Calculated properties

formula, space group, case, functional, remark, calculated band gap [eV]
calcite-type GaBO₃, -, -, DFT-r2SCAN, -, 4.98
trigonal NbCrCN, P3m1, fixed NbMoCN cell, DFT-PBEsol, doubtful, 0.00